Calculated properties

With r²SCAN+D3(BJ)-ATM, we obtain for Ca4Mg2Te5S (C2/m) (remark: doubtful: it includes the strain energy of another functional's geometry) a mixing energy relative to Ca2MgS3 and Ca2MgTe3 in the Immm structure of 32.09 meV/atom.